formula	symmetry	case	functional	net magnetic moment [μB per atom]
CoAg$_{2}$	P$\bar{3}$m1	on the lattice of CoCu2	GGA-PBE	0.4